crystal	symmetry	theory	remark	ΔE_mix vs. Fm-3m BaO and Fm-3m BaTe [meV atom⁻¹]
Ba4 O3 Te1	Pm-3m	HSE06 hybrid DFT	doubtful: it includes the strain energy of another functional's geometry	549.6